Simulation summary

We ran r²SCAN on an O atom (bonded to 1 In and 2 Ga; 3.36 Å from the defect) at interstitial H (charge -1; as H on metal; nearest metals In at 1.7 Å, In at 2.0 Å, Ga at 3.2 Å, Ga at 3.5 Å and In at 3.5 Å) in amorphous In-Ga oxide (In:Ga = 1:1) (remark: such values missed their lab check; a learned potential made the glass; usually not the lowest form at this charge; includes a lasting rearrangement of the glass) and found that its quadrupole coupling C_Q of ¹⁷O is 6.19 MHz and its field-gradient asymmetry η is 0.19. When gaseous GeClI (name: chloroiodogermylene) is calculated with binary-encounter-Bethe (BEB) theory on Hartree-Fock orbitals with an ωB97M-V threshold (remark: not checked against measurements), the total electron-impact ionization cross section at 10 eV is 0.108 Å², the total electron-impact ionization cross section at 12 eV is 1.13 Å², the total electron-impact ionization cross section at 15 eV is 3.20 Å², the total electron-impact ionization cross section at 20 eV is 6.29 Å², the total electron-impact ionization cross section at 30 eV is 9.80 Å² and the total electron-impact ionization cross section at 50 eV is 11.9 Å². We ran r²SCAN-D4//ωB97X-D3(BJ) on the gas-phase dissociative electron attachment e⁻ + MnO(OH) → MnO + OH⁻ (remark: not checked against measurements) and found that its thermochemical threshold energy at 0 K is 1.82 eV. We ran unimolecular rate theory on ωB97M-V//PBE0-D3(BJ) on gaseous Hacac (10 Pa in 100 Pa of N2, Hacac: acetylacetone (enol)) (remark: this method missed its lab check on main-group rates; faster routes may be missing) and found that its log10 of an upper bound on the total one-step unimolecular decomposition rate in s⁻¹ (100 °C) is -34.2, its log10 of an upper bound on the total one-step unimolecular decomposition rate in s⁻¹ (200 °C) is -23.0, its log10 of an upper bound on the total one-step unimolecular decomposition rate in s⁻¹ (300 °C) is -15.7, its log10 of an upper bound on the total one-step unimolecular decomposition rate in s⁻¹ (400 °C) is -10.6 and its temperature at which an upper bound on the total one-step unimolecular decomposition rate reaches 0.01 s⁻¹ is 680 °C. When the gas-phase abstraction Ru(EtCp)2 + OH → Ru(cyclo[C(CH2CH2)CHCHCHCH])(EtCp) + H2O is calculated with r²SCAN-D4//ωB97X-D3(BJ) (remark: the same calculation in ωB97M-V missed its lab check on transition metals' reaction enthalpies), the reaction enthalpy at 298 K is -77.3 kJ/mol. When the reaction Ta(NMe2)5 → C10H29N5Ta* + H* (by C-H scission; Ta(NMe2)5 = pentakis(dimethylamido)tantalum) at a full inhibitor layer of (dimethylamino)trimethylsilane (bound by SiMe3(NMe2) → SiC5H14N* + ½ H2; 1.9 per nm²), less one molecule per cell, on bare Ru(0001) (1.57 nm² cell) is calculated with rev-vdW-DF2//r²SCAN+rVV10 (remark: not checked against measurements), the transition-state energy (relative to the separated reactants) is -0.33 eV, the activation barrier (from the adsorbed state) is 0.84 eV, the shift of the transition-state energy by the inhibitor (inhibited less uninhibited surface, each at its best site) is 1.13 eV and the reaction energy (from the separated reactants to the adsorbed products) is -1.34 eV. We ran a collision-limit estimate on PBE0-D3(BJ) on the gas-phase reaction TiCpBr3 → TiCpBr2 + Br (remark: not checked against measurements) and found that its log10 of an upper bound on the high-pressure rate constant in s⁻¹ (200 °C) is -14.0, its log10 of an upper bound on the high-pressure rate constant in s⁻¹ (300 °C) is -8.7 and its log10 of an upper bound on the high-pressure rate constant in s⁻¹ (400 °C) is -4.9. When the abstraction reaction IrF6 + CH3 → IrF5 + CH3F in the gas phase is calculated with ωB97X-D3(BJ), the C-F distance (new bond in the second product) is 1.39 Å, the C-F Mayer bond order (new bond in the second product) is 0.86 and the Hirshfeld charge on the C in the second product is -0.01 e. We ran GGA-PBEsol on a 180° ferroelectric domain wall lying in the (11-20) plane of wurtzite AlN (armchair IDB, ε11 = ε22 = +3% (3 = polar axis)) (remark: not checked against measurements) and found that its wall energy is 247.4 mJ/m², its barrier for the whole wall to move one step is 196.6 mJ/m² and its change in polarization across the wall is 237.9 μC/cm². We ran optB88-vdW//rev-vdW-DF2 on the elementary step MoOI* + * → MoI* + O* on Mo3Si(110) with Si termination (remark: this method puts whole depositions too far uphill) and found that its reaction energy (each species adsorbed separately) is 0.42 eV. When the reaction O-H* + Hf(NEtMe)4 → O-Hf(NEtMe)3* + HNEtMe (Hf(NEtMe)4 = tetrakis(ethylmethylamido)hafnium) at a full inhibitor layer of butanethiol (bound by BuSH + OH* → C4H9S* + H2O; 3.3 per nm²), less one molecule per cell, on OH-terminated amorphous HfO2 (6.7 OH nm⁻²) (cell footprint 1.19 nm²) is calculated with r²SCAN+rVV10 (remark: one patch of a glass that a learned potential made), the reacting H-N distance at the transition state is 1.47 Å, the reacting Hf-O distance at the transition state is 2.38 Å, the reacting O-H distance at the transition state is 1.09 Å and the reacting Hf-N distance at the transition state is 2.17 Å. When SiH3* on Si-terminated tetragonal MoSi2(112) precovered with 16.9 Si*/nm² (1.24 nm² of surface per periodic cell) is calculated with rev-vdW-DF2 (remark: the surface itself rearranges; the layer rearranges into a lower form than its reference; the layer has a lower arrangement that the search missed), the net Bader charge on the adsorbate is 0.04 e, the work function change on adsorption is -0.14 eV and the highest harmonic wavenumber of the adsorbate is 2149 cm-1. When a layer of atomic F on the Si-terminated C54-TiSi2(111) surface (axes a < b < c, 10.3 F atoms/nm²) is calculated with BEEF-vdW on rescaled rev-vdW-DF2 geometries (remark: the same calculation in rev-vdW-DF2 missed its lab check on pure metals; the clean surface is partly reconstructed; the layer reconstructs the surface, and other reconstructions may be lower), the mean adsorption energy per F atom (F taken from gaseous HF minus ½ H2, negative if exothermic) is -1.28 eV. We ran r²SCAN on HSE06 geometries on B on Si's site next to C on O's site in alpha-quartz SiO2 in P3221 (charge -1, spin 1, about C1 symmetry, nucleus: O with 2 Si at 1.60 to 1.64 Å, 2.84 Å from the atom with the most spin) and found that its quadrupole coupling eQVzz/h of ¹⁷O is -4.86 MHz and its net spin on the atom (in its Voronoi cell) is 0.032 electrons. When a Sc_{i} center in diamond cubic elemental silicon in Fd-3m, cubic (charge +2, spin 1/2, about C3v symmetry, nucleus: Si with 4 Si at 2.35 to 2.47 Å and 1 Sc at 2.77 Å, 2.77 Å from the atom with the most spin, mean of 3 alike) is calculated with r²SCAN on HSE06 geometries (remark: the isotropic part lacks core polarization), the isotropic ²⁹Si hyperfine coupling a is 5.35 MHz and the axial ²⁹Si hyperfine coupling b (A∥ = a + 2b) is -1.32 MHz. When a freestanding (001)-oriented ZrO2 thin film 4 cation layers thick, cut from the ferroelectric orthorhombic Pca2_1 phase (2 H2O added per 27 Å² cell on each of the two surfaces, polar c axis, (+) and (−) faces those of the as-cut slab) is calculated with one-shot HSE06 on r²SCAN+rVV10 orbitals and geometries (remark: not checked against measurements; the film left that phase as it relaxed, and what it became depends on the search; sensitive to the arrangement of H; the k-mesh can miss a band edge), the ionisation energy (polarization's positive face) is 5.97 eV, the ionisation energy (polarization's negative face) is 5.99 eV, the electron affinity (polarization's positive face) is 0.57 eV, the electron affinity (polarization's negative face) is 0.59 eV and the theoretical band gap (counting any surface states) is 5.40 eV. When dissociative ionization of gas-phase CH2Br2 by electron impact to give CHBr2⁺ + H + 2e⁻ is calculated with ωB97M-V//ωB97X-D3(BJ), the thermochemical threshold energy at 0 K is 12.17 eV. We ran r²SCAN on an O atom (bonded to 1 In, 1 Ga and 2 Zn; 2.98 Å from the defect) at an O vacancy holding one H (charge -1; as H on metal; the missing O was bonded to 1 In and 3 Zn; nearest metals Zn at 1.7 Å, Zn at 1.9 Å, Zn at 2.6 Å, In at 3.1 Å and Ga at 3.3 Å) in amorphous InGaZnO4 (remark: such values missed their lab check; a learned potential made the glass; metals trap two of the electrons, and in HSE06 such forms are almost never as stable as charge +1) and found that its quadrupole coupling C_Q of ¹⁷O is 2.86 MHz and its field-gradient asymmetry η is 0.29. We ran LAK on interstitial O in a stack of monoclinic ZrO2(010) between TiN(001) electrodes (9.2 Å from the electrode's outer plane at interface 2, in the monoclinic ZrO2, 9.2×10¹³ per cm²) (remark: one site in one model; the defect moves or rebonds away from this site) and found that its charge state at the electrode's Fermi level is -2 e, its number of Bader electrons that the electrode gains from the defect is -0.79 and its Bader charge of the O atom is -1.32 e. When a 5-layer stack of MoS2 in AbA CaC BcB CbC BaB stacking (sites lettered from the bottom, anions in capitals) is calculated with r²SCAN+rVV10, the spacing between the facing atomic planes of layers 1 and 2 (from the bottom) is 3.100 Å, the spacing between the facing atomic planes of layers 2 and 3 (from the bottom) is 3.092 Å, the spacing between the facing atomic planes of layers 3 and 4 (from the bottom) is 3.113 Å and the spacing between the facing atomic planes of layers 4 and 5 (from the bottom) is 3.101 Å. When Ir on Ti's site in rutile TiO2 in P42/mnm is calculated with DD-RSH-CAM (remark: spin-orbit coupling matters here, and is left out; less sure for a partly filled d or f shell), the transition level above valence band (+3/+2) is 0.68 eV, the transition level below conduction band (+3/+2) is 3.40 eV, the transition level above valence band (+2/+1) is 1.21 eV, the transition level below conduction band (+2/+1) is 2.86 eV, the transition level above valence band (+1/0) is 1.75 eV and the transition level below conduction band (+1/0) is 2.33 eV. We ran r²SCAN+rVV10//rev-vdW-DF2 on dissociation of adsorbed SiClF3 into adsorbed SiF3 and an adsorbed Cl atom on Si-terminated PtSi(011) (axes b < a < c) (remark: not checked against measurements) and found that its reaction energy (each species adsorbed separately) is -1.51 eV. When interstitial H near the Al2O3/Si(001) interface (0.2 Å into the Si from interface 2, the lower (001) face of Si against Al2O3, bonded to 1 O at charge +1, bonded to 1 Si at charge -1) is calculated with TASK (remark: one site in one model; a metastable level in HSE06; the same calculation in HSE06 missed its lab check), the transition level above valence band of Si (+1/0) is 0.41 eV and the transition level above valence band of Si (0/-1) is 0.14 eV. When the gas-phase reaction between VOCl3 and H2O yielding the addition product V(OH)2Cl3 is calculated with CCSD(T)//ωB97X-D3(BJ) (remark: not checked against measurements; its basis overbinds saddles with such heavy atoms, so the barrier is probably too low), the activation enthalpy at 298 K (from separated reactants, singlet path) is 143.8 kJ/mol. When a surface Si atom (bonded to 3 N, and to F of the adsorbate; 0.4 Å above the adsorbate-free surface's top heavy atom) beside reacted HF (split into F (on Si) and H (on N)) on bare β-Si3N4(10-10) (coverage 0.76 per nm²) is calculated with PBEsol ΔSCF on r²SCAN+rVV10 geometries (remark: its lab check passed, but had no case like this; other products may be lower), the core-level Si 2p3/2 binding energy (from the vacuum level of the adsorbate-free surface, calibrated to one measured line) is 108.07 eV and the core-level Si 2p3/2 binding-energy shift (relative to the substrate's own line) is 0.80 eV. When the initial uptake of MoO2Cl2 after the inhibitor pyridine (100 Pa; a full layer wherever it stays) on bare C54-TiSi2(001) surface relative to amorphous HfO2 (OH density 6.7 nm⁻²) (10 Pa precursor partial pressure) is calculated with transition-state theory on optB88-vdW//r²SCAN+rVV10 (no better than guessing on published processes) (remark: r2SCAN+rVV10 missed its lab check on sticking probabilities; first steps on ideal surfaces, not a film's selectivity; one patch of a glass that a learned potential made; the limits are for a further step that takes 1 s or no time; the slab has a lower form; this approach missed its lab check on selectivity; uptake on TiSi2(001) is rough), the lower limit of log10 of the uptake rate on TiSi2(001) over that on HfO2 (400 °C) is -4.0, the lower limit of log10 of the uptake rate on TiSi2(001) over that on HfO2 (550 °C) is -6.4, the upper limit of log10 of the uptake rate on TiSi2(001) over that on HfO2 (400 °C) is 0.0 and the upper limit of log10 of the uptake rate on TiSi2(001) over that on HfO2 (550 °C) is 0.0. When the Sn solute atom at the (100) surface of copper in Fm-3m, cubic ((9 -1 1) vicinal slab, no reconstruction, steps ∥ [011], terraces 11.4 Å across, 1 Sn/7.6 Å of step, Sn-for-Cu substitution at the step edge) is calculated with GGA-PBEsol (remark: converged only to about 0.04 eV), the change in the work function from the clean surface's is 0.01 eV. When a (100)-oriented tetragonal Hf0.5Zr0.5O2 film (P42/nmc) sandwiched between short-circuited titanium-terminated TiN(111) electrodes (8 cation planes thick, ordered alloy, clamped to the polar phase's lattice, pseudocubic indices, fourfold axis in the plane along the polar phase's long axis, rock-salt TiN strained to fit the film, abrupt single-domain model) is calculated with r²SCAN+rVV10 (remark: not checked against measurements), the out-of-plane zero-field polarization of the structure in the film's middle (counted from cubic fluorite) is 0.2 μC/cm², the electric displacement field in the film's middle is 0.2 μC/cm² and the out-of-plane strain in the film's middle (relative to the bulk at the same in-plane lattice) is 0.0 %. When the reaction SiFCH3* → SiCH3* + F* on Si-terminated NiSi2(111) is calculated with optB88-vdW//rev-vdW-DF2 (remark: not checked against measurements), the reaction energy (each species adsorbed separately) is -0.22 eV. When a primary As recoil in gallium monoarsenide in F-43m, cubic (144-atom simulation box at 0 K, one trajectory at recoil energy 14.3 eV, 4 bonded Ga neighbours, knock-on along [1 0.08 0.09] at 55° to the direction towards one of them, Ga atom 4.5 Å forward along the recoil axis and 1.5 Å off it) is calculated with r²SCAN molecular dynamics, the distance of the struck atom from its site (at 676.28 fs) is 5.11 Å. We ran ωB97M-V//ωB97X-D3(BJ) on the gas-phase dissociation MoO2I2⁺ → MoO2I⁺ + I (remark: not checked against measurements) and found that its dissociation energy at 0 K is 1.90 eV. When a Si atom (bonded to 1 O at 1.64 Å and 3 Si at 2.31 to 2.36 Å; bonded to the added O; 2.1 Å into the Si from the interface) at interstitial O (charge 0; 0.9 Å into the Si from the interface) in a stack of Si4O5N2 on Si(001) is calculated with PBEsol ΔSCF on HSE06 geometries (remark: atoms' shifts narrowly missed their lab check; one small model of the interface; the frozen core made Si's shifts 12% too large in test molecules), the core-level Si 2p binding-energy shift (relative to the same atom without the defect) is 0.66 eV, the initial-state part of the Si 2p shift (relative to the same atom without the defect) is 0.36 eV and the final-state (screening) part of the Si 2p shift (relative to the same atom without the defect) is 0.30 eV.